compound, symmetry, theory, result
Ni2Rh5Pt, I4/mmm, r²SCAN, (ρλ)_max (worst transport axis) 5.72 ×10⁻¹⁶ Ω m²; spin polarization P of the electric current -9 %
Li2USn3Se6, C2/m, r2SCAN+rVV10, 6d orbital population per U atom (occupied states) 2.4; 5f orbital population per U atom (occupied states) 2.9; centre of gravity of the occupied U 5f states with respect to the top of the valence band -1.00 eV; 5s orbital population per Sn atom (occupied states) 1.9; centre of gravity of the occupied Sn 5s states with respect to the top of the valence band -6.01 eV; 5p orbital population per Sn atom (occupied states) 1.6
Mg10Zn3Ga3, P-62m, r²SCAN, V/N 19.6 A^3/atom
VCl3, P-1, r2SCAN+U+rVV10, average QTAIM atomic volume of V 9.3 Å³; average QTAIM atomic volume of Cl 27.7 Å³